{"compound": "AgZn2Ga", "space_group": "#123", "system": "substitutional cobalt impurity at the zinc site (Co_Zn), site fraction 1/16", "method": "GGA-PBEsol", "energy of substitution [eV]": -0.08}
{"compound": "TiNb2Ru6Al3", "space_group": "#139", "method": "r²SCAN", "lattice parameter a [Å]": 4.328, "cell parameter along the c axis [Å]": 18.36}
{"compound": "La2AgAl7", "space_group": "#115", "system": "substitutional germanium impurity at the aluminum site (Ge_Al) (site 2 of 5), site fraction 1/28", "method": "HSE", "energy of substitution [eV]": 0.39}
{"compound": "ZrRu3C", "space_group": "Pm-3m", "system": "Ti substituting for Zr, 1 in 8", "method": "OFR2", "density of states within about 0.4 eV of the Fermi energy [states/eV per atom]": 0.338}